Computed values

## monoclinic Li5Fe2AlO8 (lithium iron aluminum oxide) [C2]
r2SCAN+U results
bulk modulus: 125 GPa

## monoclinic GeBO3 [Cm]
DFT-r2SCAN results
bulk modulus: 23 GPa

## orthorhombic BaRu2O5 (barium ruthenium oxide) [Cmmm]
DFT-r2SCAN results
bulk modulus: 183 GPa

## cubic ScIrSb (scandium iridium antimonide) [F-43m]
DFT-r2SCAN results
bulk modulus: 136 GPa

## RuOs3O8 [Immm]
DFT-r2SCAN results
bulk modulus: 278 GPa

## rhombohedral Ta3CN [R3m]
DFT-r2SCAN results
bulk modulus: 299 GPa

## monoclinic Y2SnSe4 (yttrium tin selenide) [C2/m]
r2SCAN+rVV10 results
bulk modulus: 41 GPa

## hexagonal Ni4AlAs3 (nickel aluminum arsenide) [P-6m2]
DFT-r2SCAN results
bulk modulus: 149 GPa

## rhombohedral NiRuCl6 (nickel ruthenium chloride) [R-3]
r2SCAN+U+rVV10 results
bulk modulus: 47 GPa

## MnRuSi [P-62m]
DFT-r2SCAN results
bulk modulus: 187 GPa

## Cs3Na2Mn2F9 [I4/mmm]
r2SCAN+U results
bulk modulus: 50 GPa

## ZrTaCo2 [Cmcm]
DFT-PBEsol results
bulk modulus: 191 GPa

## (NH4)3Ta3Cl10 [R-3m]
DFT-r2SCAN results
bulk modulus: 8 GPa

## Al2SiO5 [P42/mnm]
DFT-r2SCAN results
bulk modulus: 109 GPa
experiment: Al2SiO5 (sillimanite, Pnma): bulk modulus 171 GPa (300 K)

## cubic TiMoFe4 intermetallic [F-43m]
DFT-r2SCAN results
bulk modulus: 163 GPa

## MgWO3 [P-1]
DFT-r2SCAN results
bulk modulus: 185 GPa

## orthorhombic ZrMnFe intermetallic [Cmcm]
DFT-r2SCAN results
bulk modulus: 105 GPa

## rhombohedral Zr2AgB3 (zirconium silver boride) [R3m]
DFT-r2SCAN results
bulk modulus: 163 GPa

## tetragonal iron distannide [I4/mcm]
DFT-r2SCAN results
bulk modulus: 82 GPa

## rhombohedral VSiO3 [R-3]
r2SCAN+U results
bulk modulus: 228 GPa

## LaCu3AlTc3O12 [R-3]
r2SCAN+U results
bulk modulus: 226 GPa

## orthorhombic Fe3B [Pnma]
DFT-r2SCAN results
bulk modulus: 210 GPa

## rhombohedral Cr2Ru2O11 (chromium ruthenium oxide) [R-3c]
r2SCAN+U+rVV10 results
bulk modulus: 35 GPa

## tetragonal V3FeCoPd2Zn [P4mm]
DFT-r2SCAN results
bulk modulus: 160 GPa